DFT results

We ran GFN1-xTB (tight binding) on GaAl2PAs2 (space group I-4m2) (+2% uniaxial strain along [001]) and found that its volume is 22.3 Å³/atom.
We ran PBEsol on Cd$_3$Zn$_2$SeTe$_4$ (space group No. 119) (remark: without LO-TO splitting) and found that its highest zone-center phonon is 191 cm-1.